Q: What does PBE+U give for monoclinic In3PdEuMg [P2_1/m]?
A: The lattice constant a is 4.612 angstrom, the unit-cell parameter b is 7.437 angstrom, the c-axis length is 8.956 angstrom and the interaxial angle β in the conventional cell is 104.7 °.

Q: What does DFT (r2SCAN) give for HfWO4 [Cmmm] (-2% uniaxial strain along [001])?
A: The lattice constant a is 6.803 angstrom, the unit-cell parameter b is 6.994 angstrom, the c-axis length is 2.990 angstrom, the ρ is 9.951 g cm⁻³, the mean nearest-neighbour distance is 2.029 angstrom and the minimum first-shell distance around W is 2.003 angstrom.

Q: What does DFT-PBE give for HfZr2TiO8 [Amm2]?
A: The lattice constant a is 3.569 angstrom, the unit-cell parameter b is 7.112 angstrom, the c-axis length is 10.55 angstrom, the ρ is 6.654 g cm⁻³, the mean nearest-neighbour distance is 2.008 angstrom and the minimum first-shell distance around Zr is 2.015 angstrom.

Q: What does DFT-PBEsol give for an atomically thin sheet of WNbS2Se2?
A: The N(E) within ~0.2 eV of EF is 0.530 states/eV per atom.